DFT results

clean diamond(001)-2×1, neutral Al atom on C's site, 1.01 nm² cell by r2SCAN+rVV10 (remark: a structure isn't fully relaxed; its electronic state is in doubt) => average length of the Al–host bonds in the fourth atomic layer, in the trough between dimer rows 2.06 Å
zinc blende indium(III) phosphide, Pd dopant on an In site, spin magnetic moments of 2 and 3 μB in charge states +1 and 0, respectively by r²SCAN (remark: the same atoms are lower as another defect; the spin is unsure; such values missed their lab check) => emission bandwidth at 0 K for electron capture by a center of charge +1 0.10 eV
short-circuited Nb(110)/Pca2_1-Hf<sub>0.5</sub>Zr<sub>0.5</sub>O<sub>2</sub>(001)/Nb(110) heterostructure, 8 cation planes thick, ordered alloy, bcc Nb strained to fit the film, abrupt single-domain model, polarization counted from cubic fluorite, polarized from bottom to top, with one O moved from the film's outermost layer into the electrode at the bottom interface, one per 79 Å², neutral cell by PBEsol on r2SCAN+rVV10 geometries (remark: the same calculation in r2SCAN+rVV10 missed its lab check) => total-energy change for uptake of that oxygen atom by the electrode 0.85 eV
wurtzite aluminum nitride, Zn dopant on an Al site next to a Zr dopant on an Al site, charge 0, atom: Zr with 4 N at 2.01 to 2.05 Å, part of the defect by r2SCAN ΔSCF (remark: such values missed their lab check, which had only other elements) => Zr 3d core-level shift with respect to Zr_Al in the +1 charge state -0.67 eV, initial-state component of the Zr 3d XPS chemical shift, referenced to zirconium substituting for aluminum in the +1 charge state -0.64 eV, final-state contribution to the Zr 3d core-level shift relative to Zr on the Al site in charge state +1 -0.03 eV
HfB<sub>2</sub> (hafnium diboride) [P6/mmm], AlB<sub>2</sub>-type phase, stretched in the [2-1-10] direction under uniaxial stress conditions by r²SCAN (remark: past the first instability in r2SCAN) => length of the most stretched B–B bond at 27.5% tensile strain 2.219 Å, length of the most stretched B–B bond at 30% tensile strain 2.253 Å, length of the most stretched B–B bond at 32.5% tensile strain 2.288 Å
reaction Rh(cod)(Cp)* → Rh(Cp)* + cod* on Rh(111) precovered with 7.6 O per nm², 1.57 nm² cell, cod: 1,5-cyclooctadiene by harmonic transition-state theory on r2SCAN+rVV10//rev-vdW-DF2 (remark: the same calculation in rev-vdW-DF2 missed its lab check on clean surfaces' barriers; the layer rearranges into a higher form than its reference, and a lower one may exist; the layer has a lower arrangement that the search missed; the saddle has no imaginary mode on a rigid slab; the energy of spin polarization is rev-vdW-DF2's; the search may have missed a lower arrangement of the layer; DFT didn't follow the whole path; the slab's lower magnetic state isn't used; may be too fast, as any rise to the separated fragments isn't counted) => log10 k<sub>fwd</sub> (s⁻¹) at 200 °C -9.1, log10 k<sub>fwd</sub> (s⁻¹) at 300 °C -5.4, log10 k<sub>fwd</sub> (s⁻¹) at 400 °C -2.8
dissociation of adsorbed MoO<sub>2</sub>I<sub>2</sub> into adsorbed MoOI<sub>2</sub> and O on NH-precovered Mo(110) (10.7 NH per nm²), 1.12 nm² surface supercell by harmonic transition-state theory on rev-vdW-DF2 (remark: this method missed its lab check on clean surfaces' barriers; the saddle has no imaginary mode on a rigid slab; the layer rearranges into a higher form than its reference, and a lower one may exist; may be too fast, as any rise to the separated fragments isn't counted) => log10 of the probability of reaction per impinging gas molecule at 300 °C, provided the layer does not block it 0.0
a free-standing (111) film of 5 cation layers cut from polar orthorhombic (Pca21) Hf0.5Zr0.5O2, polar axis c, Hf and Zr in alternate planes, with 1 × (O²⁻ added on the positive face and O²⁻ taken off on the negative face) per 45 Å² cell by r2SCAN+rVV10 (remark: not checked against measurements) => film-center polar displacement along the bulk polar direction divided by the bulk polar displacement 184 %, mid-film cation–anion polar displacement (in-plane magnitude) 0.427 Å, polar displacement of cations relative to anions at the film center, toward the positive surface 0.317 Å
interstitial O in amorphous In2O3, at a site where it rests at charge 0 as a peroxide ion, with O bonded to In at 2.17 Å, In at 2.46 Å, In at 2.46 Å, and O bonded to In at 2.12 Å, In at 2.22 Å, Fermi level at the conduction band minimum, against ½O2 by DD-PBE0 (remark: a learned potential made the glass; not checked against measurements, and a related check on crystals missed; a single hole may be bound too weakly; one site in one model; may include the glass's own relaxation) => formation energy at charge -1 0.18 eV
wurtzite Zn<sub>0.67</sub>Mg<sub>0.33</sub>O(0001) capacitor with Hf(0001) electrodes under short-circuit boundary conditions, d = 8 cation planes, chain-ordered alloy, hcp Hf electrode strained to the film, single polar domain, plane numbering starting from the interface P points away from by r2SCAN+rVV10 (remark: not checked against measurements; an interface reacted) => average cation charge from Bader analysis in cation layer 1 0.19 e, average cation charge from Bader analysis in cation layer 2 1.40 e, average cation charge from Bader analysis in cation layer 3 1.40 e, average cation charge from Bader analysis in cation layer 4 1.41 e, average cation charge from Bader analysis in cation layer 5 1.41 e, average cation charge from Bader analysis in cation layer 6 1.41 e
amorphous In-Zn oxide (In:Zn = 5:1), In atom (bonded to 6 O; 3.82 Å from the defect) at an O vacancy holding two H (charge +2; as one H on metal and a hydroxyl; the missing O was bonded to 2 In and 1 Zn; nearest metals Zn at 1.9 Å, In at 2.3 Å, In at 2.5 Å, Zn at 2.7 Å and In at 3.4 Å) by HSE06 on r2SCAN geometries (remark: such values missed their lab check, which had only other elements; a learned potential made the glass) => quadrupole coupling constant C_Q of ¹¹⁵In -119 MHz
hydroxylated wurtzite ZnO(10-10) with 3.0 terminal OH, 3.0 bridging OH and 3.0 H<sub>2</sub>O per nm², reaction O-H* + SiH2(NEt2)2 → O-SiH2(NEt2)* + HNEt2 (first ligand exchange), surface cell area 1.34 nm² by rev-vdW-DF2//r2SCAN+rVV10 (remark: not checked against measurements) => energy of adsorption before reaction, with negative values for bound states -0.69 eV, energy of the separated products relative to the separated reactants 0.23 eV, energy change from the separated reactants to the separated products, at the energetically preferred site found -0.83 eV
V_O near the orthorhombic HfO<sub>2</sub>(100)/amorphous Al<sub>2</sub>O<sub>3</sub> interface, 5.9 Å on the HfO<sub>2</sub> (orthorhombic) side of interface 1, site bonded to 3 hafnium atoms by HSE (remark: one site in one model) => integrated spin density in charge state 0 0.00 μ_B, minimum Hf–Hf distance across the vacancy (q = 0) 3.41 Å
amorphous In-Ga-Zn oxide (In:Ga:Zn = 2:1:3), O atom (bonded to 2 In and 1 Zn; 3.49 Å from the defect) at an O vacancy holding one H (charge +1; as H on metal; the missing O was bonded to 3 In; nearest metals In at 2.1 Å, In at 2.2 Å, In at 2.6 Å, Ga at 2.7 Å and Ga at 3.2 Å) by HSE06 on r2SCAN geometries (remark: such values missed their lab check; a learned potential made the glass) => NQCC C_Q for ¹⁷O 5.54 MHz
gas-phase protolysis Ti(N(CH3)2)3Cp + CH3OH → Ti(N(CH3)2)3(CH3O) + CpH by PW6B95-D3(BJ)//ωB97X-D3(BJ) (remark: the same calculation in ωB97M-V missed its lab check on transition metals' reaction enthalpies) => enthalpy change from reactants to products at 298 K 4.7 kJ mol⁻¹
gaseous TeMe(NHtBu)⁻, doublet, anion of: (tert-butylamido)(methyl)tellurium by ωB97X-D3(BJ) => ZPE correction 4.692 eV
zircon (ZrSiO<sub>4</sub>), Mo dopant on a Si site by DD-RSH-CAM => d<sub>min</sub>(Mo–O), q = -1 1.92 Å, molybdenum displacement from the lattice site in the -1 charge state 0.00 Å, d<sub>min</sub>(Mo–O), q = -2 1.91 Å, molybdenum displacement from the lattice site in the -2 charge state 0.43 Å, d<sub>min</sub>(Mo–O), q = -4 1.99 Å, molybdenum displacement from the lattice site in the -4 charge state 0.68 Å
α-aluminum oxide, Au at an interstitial site, charge 0, spin 1/2, about C1 symmetry, nucleus: Al with 5 O at 1.79 to 1.95 Å, 2.28 Å from the atom with the most spin by r2SCAN on HSE06 geometries (remark: this charge is never the stable one) => ²⁷Al C<sub>Q</sub> -9.45 MHz, atomic spin population (Voronoi partitioning) 0.059 electrons
amorphous ternary oxide containing indium and gallium in a mole ratio of 3 to 1, O atom (bonded to 2 In and 1 Ga; to 3 In and 1 Ga without the defect; 2.84 Å from the defect) at an O vacancy with one H 3.7 Å away (charge -1; as H on metal; the missing O was bonded to 2 In and 1 Ga; the metals nearest to the vacant site are In at 2.0 Å, In at 2.0 Å, In at 3.4 Å, In at 3.4 Å and In at 3.5 Å) by r²SCAN (remark: such values missed their lab check; a learned potential made the glass; metals trap two of the electrons, and in HSE06 such forms are almost never as stable as charge +1) => NQCC C_Q for ¹⁷O 4.61 MHz, asymmetry parameter of the nuclear quadrupole interaction 0.86
tetragonal HfO<sub>2</sub>:Si,Sn (P42/nmc, 3.12% Si and 3.12% Sn relative to all cations), zero stress, one Hf<sub>30</sub>SiSnO<sub>64</sub> special quasirandom structure (SQS) by r²SCAN (remark: the same calculation in r2SCAN+rVV10 missed its lab check; the tetragonal cell is distorted, and is tetragonal only on average) => relative energy with respect to the ferroelectric Pca2_1 phase 16.0 meV per formula unit
Al(CH3CH(CH2)CH3)2Br adsorbed on Al-terminated D023-ZrAl3(110) by r2SCAN+rVV10//rev-vdW-DF2 (remark: the same calculation in rev-vdW-DF2 missed its lab check on binding energies; some starts fell apart, so it may be short-lived) => Gibbs adsorption energy within the harmonic approximation at 200 °C and 10 Pa -0.36 eV, Gibbs adsorption energy within the harmonic approximation at 300 °C and 10 Pa -0.06 eV, Gibbs adsorption energy within the harmonic approximation at 400 °C and 10 Pa 0.24 eV
gas-phase reaction MoO2(acac)2 + SiH(NH2)3 → MoH(O)2(acac) + Si(NH2)3(OC(CH3)(CHC(O)(CH3))), second reactant: a molecular model of a hydride on nitride; surface modeled: silicon nitride; acac: acetylacetonate by ωB97X-D3(BJ) (ωB97X-V for some structures) => activation entropy ΔS‡ at 298 K and 1 bar for the singlet pathway from isolated reactants -196.9 J/(mol K), ΔE<sub>ZPE</sub> (singlet TS minus separated reactants) 1.3 kJ mol⁻¹
ZB gallium(III) arsenide, As-on-Ga antisite next to a Te dopant on an As site, lowest-energy configuration for each charge state by HSE => formation energy relative to the unstrained crystal at -1.5% hydrostatic volume strain, defect charge 0 123 meV, E<sub>f</sub>(ε) − E<sub>f</sub>(0) for charge state q = 0, biaxial strain ε = -2% in the (001) plane, most favorable orientation 145 meV, strain-induced shift in formation energy for the lowest-energy defect orientation, uniaxial stress along [110], -1% strain, q = 0 36 meV
wurtzite GaN with Ca on 8.33% of the cation sites and Hf on 8.33% of the cation sites, (0001) film at +2% biaxial strain, one quasi-random Ga40Ca4Hf4N48 cell, lowest unconstrained path found for polarization reversal in 48 formula units by HSE06 on r2SCAN+rVV10 geometries (remark: not checked against measurements) => activation barrier for ferroelectric switching 77.9 meV per formula unit
Zn2SnO4 (P4122) with Al on 6.25% of the Zn sites (1.5×10²¹ cm⁻³), periodic array of neutral dopants, site beside 6 O, at the undoped r2SCAN lattice, site symmetry 2, no spin-orbit coupling by LAK on r2SCAN geometries (remark: not checked against measurements) => penetration of the Fermi level into the rigid conduction band of the undoped host filled with as many electrons 1.361 eV, rigid-band DOS at E<sub>F</sub> of the host at the same n-type carrier concentration 2.2e+21 per eV per cm³
amorphous ternary oxide containing indium and gallium in a mole ratio of 1 to 2, In atom (with a share of the trapped electrons; neighbours O at 2.10, 2.10 and 2.14 Å; nearest metal Ga at 2.54 Å; 4.96 Å from the defect) at interstitial H (charge -1; as a hydroxyl; nearest metals Ga at 2.4 Å, Ga at 2.4 Å, Ga at 2.5 Å, In at 2.6 Å and Ga at 3.1 Å) by LAK on r2SCAN geometries (remark: such values missed their lab check, which had only other elements; a learned potential made the glass; metals trap two of the electrons, and in HSE06 such forms are almost never as stable as charge +1; includes a lasting rearrangement of the glass) => quadrupole coupling constant C_Q of ¹¹⁵In -330 MHz, asymmetry parameter of the nuclear quadrupole interaction 0.72
m-zirconium dioxide, Ge dopant on a Zr site next to a Hf dopant on a Zr site, defect charge +1, electron spin 1/2, point symmetry ~C1 by HSE => sum of Ge atomic spin populations 0.00 electrons, sum of Hf atomic spin populations -0.01 electrons, sum of O atomic spin populations 1.04 electrons, sum of Zr atomic spin populations -0.02 electrons
4H-silicon carbide, Al dopant on a Si site next to a Si-on-C antisite, on the quasi-cubic site of C and the quasi-cubic site of Si, net spin 1 μB at charge 0 and 0 μB at charge -1 by HSE06 + one-dimensional multiphonon theory (remark: the pair isn't bound at some charges; other routes probably dominate; such values missed their lab check badly, and real capture can be far faster) => direct MPE electron capture cross section at 300 K (initial charge 0) 3.1e-22 cm², direct MPE electron capture cross section at 150 K (initial charge 0) 1.5e-22 cm², direct MPE electron capture cross section at 450 K (initial charge 0) 1e-21 cm², C<sub>n</sub> (300 K, direct multiphonon capture, defect charge q = 0 before capture) 6.1e-15 cm³/s, E<sub>a</sub> of the electron capture cross section around 300 K, defect initially in charge state 0 0.06 eV, direct multiphonon hole capture cross-section at 300 K, charge state -1 1.7e-20 cm²
Si0.5Ge0.5(100), with OH on each dimer's Si and H on its Ge, on alternate sides of the row, N atom (in C8H26N4Sn; bonded to 2 C and Sn) of reacted Sn(NMe2)4 (turned into C8H26N4Sn (with H2 from the slab, on Ge)), coverage 0.82 per nm² by r2SCAN ΔSCF on r2SCAN+rVV10 geometries (remark: not checked against measurements; one random arrangement of the alloy; other products may be lower) => N 1s binding energy shift with respect to N bound to 2 C and one Sn in gas-phase TDMASn -0.93 eV, initial-state contribution to ΔE<sub>B</sub>(N 1s), referenced to the N site with one Sn and 2 C neighbors in Sn[N(CH3)2]4(g) 0.33 eV, final-state (screening) part of the N 1s shift relative to N bonded to 2 C and Sn in gaseous Sn(NMe2)4 -1.26 eV
HfSiO<sub>4</sub> (hafnium orthosilicate) [I4<sub>1</sub>/amd], Cu dopant on a Hf site, charge -1, spin 1, about C2v symmetry, nucleus: O with 1 Si at 1.63 Å and 2 Hf at 2.13 to 2.29 Å, 4.44 Å from the atom with the most spin, mean of 2 alike by HSE => isotropic hyperfine parameter a for ¹⁷O -1.73 MHz, A<sub>dip</sub>(¹⁷O) (A∥ = A<sub>iso</sub> + 2A_dip) -1.20 MHz, ¹⁷O C<sub>Q</sub> -3.10 MHz, nuclear quadrupole coupling asymmetry η 0.87, atomic spin population (Voronoi partitioning) 0.012 electrons, PAW-sphere p spin population of the atom 0.011 electrons
interstitial O near the Si(001)/Al<sub>2</sub>O<sub>3</sub> interface, 0.5 Å into the amorphous Al2O3 from interface 2, the lower (001) face of Si against Al2O3, bonded to 2 Si at charge 0, bonded to 3 Al at charge -2 by HSE (remark: one site in one model; includes a wider rearrangement of the stack; the defect moves or rebonds away from this site; not converged with the cell's size; its depth differs with its charge; this method missed its lab check; includes rebonding) => mass-weighted distortion ΔQ (0/-2) 23.3 amu^½ Å
individual Sc atom on a free-standing 1H-WSe<sub>2</sub> monolayer in which O occupies one Se site of the upper Se plane, adsorption site on approach from below by r2SCAN+rVV10 (remark: this method missed its lab check) => z coordinate relative to the sheet's mid-plane -3.53 Å